the reaction Co(EtCp)2* → Co(cyclo[C(CHCH3)CHCHCHCH])(EtCp)* + H* on Si-terminated CoSi2(111) precovered with 16.1 Si per nm², 1.49 nm² cell by RPBE//rev-vdW-DF2 -> ETS − EIS, with the adsorbed reactant as initial state 1.31 eV, ETS relative to the gas-phase reactant 0.91 eV
4H-SiC (space group #186), N on the C site adjacent to a Si-on-C antisite (NC–SiC), 4H polytype, charge -1, on the C site with 4 Si at 1.89 Å and the C site with 4 Si at 1.88 to 1.90 Å, atom: N with 4 Si at 1.78 to 2.14 Å, part of the defect by PBEsol ΔSCF on r2SCAN geometries (remark: such values missed their lab check) -> N 1s BE shift referenced to the nitrogen-on-carbon defect with charge +1 -2.18 eV
Al4Sb3As (space group P-43m), Fe on Al's site, an ordered alloy by r2SCAN+rVV10 -> Bader charge of the Fe atom in charge state 0 0.66 e, Bader charge of the Fe atom in charge state -1 0.59 e
a shorted capacitor of polar (Pca21) Hf0.5Zr0.5O2 (111) between Ru(0001) electrodes, 6 cation planes thick, ordered alloy, hcp Ru strained to fit the film, abrupt single-domain model, polarization counted from cubic fluorite, with Mo in place of all the outermost cations and 1 O added for each outermost cation at its top interface, polarized away from the top interface, at the interface that the polarization points toward by r2SCAN+rVV10 (remark: not checked against measurements) -> areal density of Hf(film)–Ru(electrode) contacts 13.3 per nm², d_min(Hf_film–Ru_electrode) 3.02 Å, mean interfacial bond length between film Hf and electrode Ru 3.33 Å
V_O near the SiO2/relaxed Si0.25Ge0.75(001) interface, 4.4 Å from interface 2 in a-SiO2, coordinated by 2 Si by HSE06 (remark: one site in one model) -> net spin moment of the cell at charge 0 0.00 μB, closest Si–Si distance across the vacancy at charge 0 2.36 Å
gas-phase dissociative ionization e⁻ + IrCp(vtms) → Ir(vtms)⁺ (rearranged) + Cp + 2 e⁻, vtms: vinyltrimethylsilane by B2GP-PLYP-D3(BJ)//ωB97X-D3(BJ) (remark: not checked against measurements) -> 0 K thermochemical threshold energy 10.19 eV
ordered Mg0.5Zn0.5Se (space group #115), Pt on the Mg site (PtMg), atomically ordered alloy by G0W0 from r2SCAN + r2SCAN+rVV10 relaxation energies (remark: spin-orbit coupling matters here, and is left out; less sure for a partly filled d or f shell; the host's gap may be too narrow; not converged with the cell's size; not checked against measurements) -> transition level ε(−2/−1) measured from the VBM 2.99 eV
diffusion of H along the Σ3 (112) symmetric tilt grain boundary with a [1-10] tilt axis in bcc Mo by PBEsol (remark: the same calculation in r2SCAN missed its lab check) -> Arrhenius activation energy for diffusion along [1-10], including any point-defect formation term 0.48 eV, Arrhenius activation energy for diffusion along [11-1], including any point-defect formation term 0.54 eV, activation energy difference relative to bulk diffusion, along the easiest direction 0.32 eV, ΔQ + E_seg for the direction of lowest activation energy, with ΔQ = Qgb − Q_bulk -0.26 eV
amorphous Ga-Zn-O with Ga:Zn = 2:1, Ga atom (bonded to 4 O; 3.12 Å from the defect) at an O vacancy (charge +2; the missing O was bonded to 3 Ga; nearest metals Ga at 2.0 Å, Ga at 2.5 Å, Ga at 3.1 Å, Ga at 3.5 Å and Ga at 3.5 Å) by r²SCAN (remark: not checked against measurements; a learned potential made the glass; without the cell's charged background, about 0.2 eV higher per unit of positive charge; with the core hole its sign may differ) -> initial-state ΔBE(Ga 1s) vs. the Ga mean in the defect-free film 0.60 eV, initial-state Ga 1s core-level shift (CLS) from the same atom's binding energy in the pristine structure 0.16 eV
amorphous Ga-Zn-O with Ga:Zn = 1:2, O atom (bonded to 2 Ga and 2 Zn; 3.32 Å from the defect) at an O vacancy holding one H (charge -1; as H on metal; the missing O was bonded to 2 Ga and 1 Zn; nearest metals Zn at 1.8 Å, Ga at 1.9 Å, Ga at 2.1 Å, Zn at 2.7 Å and Ga at 3.4 Å) by HSE06 on r2SCAN geometries (remark: such values missed their lab check; a learned potential made the glass; metals trap two of the electrons, and in HSE06 such forms are almost never as stable as charge +1) -> oxygen-17 quadrupolar coupling C_Q -1.66 MHz
Al0.25Ga0.75N with SiO2 films on its polar faces, added Si atom (bonded to 3 N at 1.78 to 1.80 Å; 0.8 Å into the Al0.25Ga0.75N from the interface at the metal face (0001) of Al0.25Ga0.75N) at a Ga dangling bond (backed by three N) with Si in place of the Ga (charge +1; spin moment 1 μB; 0.8 Å into the Al0.25Ga0.75N from the interface at the metal face (0001) of Al0.25Ga0.75N) in a stack by HSE06 (remark: one small model of the interface) -> ground-state intrinsic atomic orbital (IAO) charge on the silicon atom 1.12 e
the reaction Ru(dmbd)(CO)3* → Ru(CH3C(CH)C(CH2)CH3)(CO)3* + H* on Ru(10-15) precovered with 5.9 CO per nm², 1.69 nm² cell, dmbd: 2,3-dimethylbutadiene by RPBE//rev-vdW-DF2 (remark: any barrier to entering the layer is left out) -> ETS relative to the gas-phase reactant 0.41 eV
amorphous indium gallium zinc oxide with an atomic ratio of In:Ga:Zn = 2:1:3, O atom (neighbours Zn at 2.10 Å (which has 5 O), In at 2.19 Å (5 O), In at 2.21 Å (5 O), In at 2.48 Å (6 O), In at 2.53 Å (6 O)), pristine, quenched model 7, 1 eV broadening, energies calibrated against the measured ZnO peak by LAK with a full core hole on r2SCAN geometries (remark: such values missed their lab check; a learned potential made the glass) -> O K-edge absorption onset at a cross section of 0.25 Mb 531.63 eV, absorption-weighted mean photon energy ⟨E⟩ at the O K edge from 528 to 548 eV 537.79 eV, O K-edge absorption peak energy (single peak) 533.2 eV
an O vacancy with added 2 H near the interface of amorphous SiO2 on amorphous InGaZnO4, 5.6 Å into the amorphous SiO2 from interface 2 by HISS (remark: one site in one model; the passivant doesn't stay bonded at the defect; includes a wider rearrangement of the stack; an unsure charge correction; its depth differs with its charge; the same calculation in HSE06 missed its lab check) -> +4/0 trap level above the valence band edge of amorphous InGaZnO4 3.22 eV
amorphous In-Ga oxide (In:Ga = 2:1), Ga atom (neighbours O at 1.81, 1.84 and 1.90 Å; H at 1.66 Å; nearest metal In at 3.06 Å; 1.66 Å from the defect) at an O vacancy holding two H (charge +2; as one H on metal and a hydroxyl; the missing O was bonded to 2 In and 2 Ga; nearest metals Ga at 1.9 Å, In at 2.2 Å, In at 2.3 Å, Ga at 3.3 Å and Ga at 3.5 Å) by r2SCAN ΔSCF (remark: not checked against measurements; a learned potential made the glass; without the cell's charged background, about 0.2 eV higher per unit of positive charge) -> Ga 2p core-level binding energy shift relative to the Ga average in the defect-free film 0.23 eV
adsorbate-free Ta(110) surface, ordered monolayer of the carboxylic acid C12H22O2 (R-COOH → RCOO* + ½ H2, R = undec-10-enyl), packing density 4.35 molecules/nm², 1 per supercell by r2SCAN+rVV10 on rev-vdW-DF2 geometries (remark: not checked against measurements) -> surface work function prior to functionalisation 5.01 eV
V_Al at a (21-30) 180° domain wall in wurtzite AlN, array of kinks spaced 2.5 cells apart on an IDB*, wall moves as the kinks move, defect of charge -3, wall area 123 Å²/defect by r2SCAN+rVV10 (remark: not checked against measurements) -> pristine-wall migration barrier for the same area of wall 1.518 eV
water-induced Si–O bond scission in aqueous Si(OH)2F-OSi(OH)3 (a molecular model of SiO2), 2 additional explicit water molecules, pure water, associative mechanism by ωB97M-V/C-PCM//B3LYP-D4 (remark: this method missed its lab check) -> free energy of activation ΔG_act (25 °C, max. rise from reactants or any prior minimum) 61.6 kJ mol⁻¹, log10 of the Eyring rate constant per bond (s⁻¹) in pure water at 25 °C 2.0
a free-standing (001) film of 6 cation layers cut from antipolar orthorhombic (Pbca) ZrO2, indexed on a 10.1 × 5.3 × 5.1 Å cell, bare, doped with 2 Gd for Zr and 1 O vacancy per 53 Å² cell, dopants in the outermost cation layer by r2SCAN on r2SCAN+rVV10 geometries (remark: the same calculation in r2SCAN+rVV10 missed its lab check; includes a lasting rearrangement of the host; the doped film is only metastable with the dopants in the middle; includes a rearrangement of a face with the dopants in the middle) -> segregation energy E_seg relative to the centre of the film (negative if favourable) -0.576 eV per Gd
Al7BN8 (space group #8), W interstitial defect (W(i)), atomically ordered alloy by r2SCAN with HSE06 band edges (remark: a lower state may be missing; spin-orbit coupling matters here, and is left out; less sure for a partly filled d or f shell; the host's gap may be too narrow) -> transition level ε(+1/+2) measured from the VBM 1.79 eV, transition level ε(+1/+2) measured down from the CBM 3.29 eV, transition level ε(0/+1) measured from the VBM 2.39 eV, transition level ε(0/+1) measured down from the CBM 2.69 eV, transition level ε(−1/0) measured from the VBM 4.50 eV, transition level ε(−1/0) measured down from the CBM 0.58 eV
cubic BAs (space group F-43m), Cr on B's site, net spin 3 μB at charge 0 and 4 μB at charge -1 by HSE06 + one-dimensional multiphonon theory (remark: the carrier changes its orbital on the way; from an extrapolated curve; other routes probably dominate; such values missed their lab check badly, and real capture can be far faster) -> electron trapping cross-section at 300 K, direct multiphonon mechanism, trap charge 0 before capture 5.4e-21 cm², electron trapping cross-section at 150 K, direct multiphonon mechanism, trap charge 0 before capture 2.2e-24 cm², electron trapping cross-section at 450 K, direct multiphonon mechanism, trap charge 0 before capture 3.1e-19 cm², direct multiphonon rate coefficient for electron capture at T = 300 K into the defect with initial charge q = 0 1.1e-13 cm³/s, local Arrhenius activation energy of the electron-capture cross-section σn at about 300 K, trap charge 0 before capture 0.28 eV
Ta segregated to the coincidence interface between Cu(111) and Ti(0001), 1 solute per 0.66 nm², 4:3 surface unit cell match, twist angle 30°, Ti strain -0.6% and -0.6% by RPBE (remark: not checked against measurements; an idealized interface, with no sites tried inside the Ti) -> E_seg,min (from a bulk Cu substitutional site, negative if bound) -0.38 eV
aqueous Sn(OH)3-OSn(OH)3 + HF2⁻ reaction (Sn–O cleavage, SnO2 cluster model), 4 additional explicit water molecules, 1 M etchant, pathway in which the metal first binds the incoming group by ωB97M-V/SMD//B3LYP-D4 (remark: this method missed its lab check; includes the metal's uptake of water; the metal may hold too few waters; forms with a further bridge, which can be much lower, were left out) -> relative free energy of the product complex (PC) at 25 °C, with the sum of the isolated reactants set to zero -142.0 kJ mol⁻¹
cubic InP (space group #216), P-on-In antisite (PIn), charge +1, spin 1/2, about C3v symmetry, nucleus: P with 1 P at 2.28 Å and 3 In at 2.62 to 2.66 Å, 3.98 Å from the atom with the most spin, mean of 3 alike by DD-PBE0 on HSE06 geometries (remark: its structure isn't quite that of the measured centre) -> spin-up minus spin-down electron count in the atom's Voronoi cell 0.073 electrons